Simulation summary

[PET-OMat-S (machine-learned potential)] Sc4Hf4CoIr3Cu4 in P-43m, no. 215: transverse speed of sound in a polycrystal = 2.103 km/s, elastic Debye temperature = 273.9 K
[HSE06] Ba2Ag6In in P-3m1: density of states within about 0.4 eV of the Fermi level = 0.372 states/eV per atom, shear modulus (Hill average) = 11.20 GPa, Young's modulus (Hill average) = 30.87 GPa, elastic constant C11 = 51.69 GPa, elastic constant C12 = 31.77 GPa, elastic constant C13 = 41.16 GPa
[PBEsol] Ba2VO4 in I4/mmm, no. 139: net moment = 0.1 μB per atom
[BLYP] V3Ag2 (110) in I4/mmm, no. 139, 6.4 Å film: density of states within about 0.2 eV of the Fermi level = 0.827 states/eV per atom